Simulation summary

When the initial uptake of Hf(NO3)4 after the inhibitor butanethiol (100 Pa; a layer with a one-molecule gap in each cell wherever it stays) on bare Cu(111) versus amorphous SiO2 with 4.1 OH per nm² (precursor at 10 Pa) is calculated with transition-state theory on optB88-vdW//r2SCAN+rVV10 (no better than guessing on published processes) (remark: r2SCAN+rVV10 missed its lab check on sticking probabilities; first steps on ideal surfaces, not a film's selectivity; one patch of a glass that a learned potential made; the slab has a lower form; this approach missed its lab check on selectivity; uptake on Cu(111) is rough), the orders of magnitude by which uptake on Cu(111) is faster than on SiO2 at 250 °C is -12.8.